Computed values

Compound  Symmetry  System  Functional  Remark  Result
orthorhombic antipolar ZrO2 (space group No. 61, Pbca) containing titanium on 6.25% of its cation sites  -  Zr30Ti2O64 SQS supercell, one configuration, matched to the polar phase's (111) plane at -3% biaxial strain, own lowest-energy orientation  DFT-LDA  not checked against measurements  energy relative to the polar o-phase (Pca2_1) film -24.1 meV per formula unit
the gas-phase dissociation HfEtCl3 → HfEtCl2 + Cl  -  -  B2GP-PLYP-D3(BJ)//ωB97X-D3(BJ)  not checked against measurements  bond cleavage energy at 0 K 5.49 eV
the reaction WO(C2H4)Cl3* → WOCl3* + C2H4* on W(110)  -  -  harmonic transition-state theory on rev-vdW-DF2  this method missed its lab check on barriers; the barrier may be far too high, as the path may not begin at the reactant's lowest pose; only an estimate, as no saddle converged  log10(k_rev/s⁻¹) at 300 °C, per site at unit coverages -4.3
dried non-crystalline SiO2 featuring exposed, strained Si sites and free OH groups at an areal density of 1.4 nm⁻²  -  reaction BCl3 → BCl2* + Cl*, 1.45 nm² periodic slab, gas held at 10 Pa  transition-state theory on HSE06-D3(BJ)//r2SCAN+rVV10  r2SCAN+rVV10 missed its lab check on sticking probabilities; one patch of a glass that a learned potential made; the product can fall back, so it assumes a further step that takes 1 s; the slab has a lower form  lg(r_net / s⁻¹) per site, competing pathways excluded, T = 150 °C 2.9; lg(r_net / s⁻¹) per site, competing pathways excluded, T = 250 °C 2.4; lg(r_net / s⁻¹) per site, competing pathways excluded, T = 350 °C 2.1; lg(r_net / s⁻¹) per site, competing pathways excluded, T = 450 °C 1.0
ScCu2  #139  -  LAK  not checked against measurements  Sharvin conductance per unit area through the (001) plane 0.451 ×10¹⁵ S/m²; Sharvin conductance per unit area through the (100) plane 0.518 ×10¹⁵ S/m²; Sharvin conductance per unit area through the (110) plane 0.562 ×10¹⁵ S/m²; Sharvin conductance per unit area through the (101) plane 0.524 ×10¹⁵ S/m²; Sharvin conductance per unit area through the (111) plane 0.555 ×10¹⁵ S/m²; average Sharvin conductance per unit area over all plane orientations 0.523 ×10¹⁵ S/m²
reactant complex of the gas-phase reaction CoCp(CO) + SiH(OSiH3)3 → CoH(Si(OSiH3)3)Cp(CO)  -  triplet; second reactant: a molecular model of a hydride; surface modeled: silica  r2SCAN-D4//ωB97X-D3(BJ)  not checked against measurements  enthalpy relative to the separated reactants at 298 K -44.3 kJ mol⁻¹
the gas-phase dissociation TaF4(NH2) → TaF4 + NH2  -  -  r2SCAN-D4//ωB97X-D3(BJ)  not checked against measurements  bond cleavage energy at 0 K 4.13 eV
organosilicate glass (SiCOH) with one methyl group to three Si (modelled as Si30C10O55H30)  -  reaction Si-CH3 + HCl → Si-Cl + CH4 of one molecule with one Si-CH3 bond, lowest found in a search over such bonds  r2SCAN+rVV10  barely checked against measurements; the glass is a bond-switching model; probably about 0.2 eV too low, to judge by coupled cluster on molecules  relative TS energy ΔE_TS (w.r.t. the gas-phase reactant and guest-free glass) 1.49 eV